DFT results

Compound	Symmetry	Theory	Result
Sc2GaAl3	Fmmm	r2SCAN meta-GGA	DOS at EF 0.35 per eV per atom
CrPaO4	Pbcn	r2SCAN+U	average spin moment ms per Cr site including the moments it induces 3 μ_B